DFT-PBEsol gives Mo<sub>2</sub>GaC MAX phase (-0.75% uniaxial strain along [11-20]) a DOS within ~0.2 eV of E<sub>F</sub> of 0.562 states/eV per atom, an E(ε) − E(0) of 0.538 meV per atom and a uniaxial stress (+ tensile, − compressive) of -1.599 GPa. r2SCAN-L predicts that Nb3Ir3Ge2Si (P-62m) (remark: doubtful: the average over energy may be far from the value at the Fermi level itself, and can even change the other way) has a DOS within ~0.2 eV of E<sub>F</sub> of 0.914 states/eV per atom. DFT (LDA) predicts that Ti<sub>2</sub>CrIr<sub>2</sub>NiAl<sub>2</sub> (P-4m2) has a DOS within ~0.2 eV of E<sub>F</sub> of 0.573 states/eV per atom, a spin polarisation of the electronic states near the Fermi level of -30.82 %, a Hill shear modulus of 92.58 GPa, a Young's modulus E in the Hill approximation of 244.2 GPa, a C11 of 372.6 GPa and a C12 of 112.3 GPa. TM predicts that Hf3Ti3CoSeS (P-6) (-1.6% biaxial strain in the (0001) plane) has a DOS within ~0.2 eV of E<sub>F</sub> of 0.664 states/eV per atom. AM05 predicts that SrCd3Ga2 (P6/mmm) has a DOS within ~0.2 eV of E<sub>F</sub> of 0.327 states/eV per atom. PBEsol+SOC gives CaMnAlIn<sub>2</sub> (P4/mmm) (on the lattice of BaMnAlIn2) (remark: doubtful: the run may have ended in a false, metastable or unconverged electronic or spin state) a DOS within ~0.2 eV of E<sub>F</sub> of 0.705 states/eV per atom, a highest spin moment of any atom of 1.399 Bohr magnetons and a maximum on-site orbital magnetic moment (absolute value) of 0.019 Bohr magnetons. DFT-PBEsol predicts that Zr<sub>5</sub>Ru<sub>4</sub>Co (P4/mmm) (at 12 GPa) (remark: doubtful) has a DOS within ~0.2 eV of E<sub>F</sub> of 0.439 states/eV per atom. sX-LDA predicts that hcp Ru (+0.8% biaxial strain in the (0001) plane) has a DOS within ~0.2 eV of E<sub>F</sub> of 0.668 states/eV per atom and an avg. Fermi velocity v<sub>F</sub> of 8.759 10⁵ m/s. DFT-PBEsol predicts that V<sub>3</sub>FeAl<sub>2</sub>C<sub>2</sub> (P3m1) (-2% biaxial strain in the (0001) plane) has a DOS within ~0.2 eV of E<sub>F</sub> of 0.550 states/eV per atom, a spin polarisation of the electronic states near the Fermi level of -7.76 %, a highest spin moment of any atom of 1.315 Bohr magnetons, an E(ε) − E(0) of 10.84 meV per atom and a half-trace of the in-plane stress tensor (compression negative) of -7.561 GPa. DFT-HSE06 gives FeRh4ZnSn2 (P4/mmm) (remark: not the ground state) a DOS within ~0.2 eV of E<sub>F</sub> of 0.306 states/eV per atom, a spin polarisation of the electronic states near the Fermi level of -39.95 % and a highest spin moment of any atom of 3.647 Bohr magnetons. DFT-HSE06 gives Sr<sub>4</sub>Al<sub>5</sub>Si (Amm2) a DOS within ~0.2 eV of E<sub>F</sub> of 0.319 states/eV per atom. rVV10 predicts that NiTa<sub>2</sub>Se<sub>6</sub> (C2/m) (at 0.5 GPa) has a DOS within ~0.2 eV of E<sub>F</sub> of 0.200 states/eV per atom.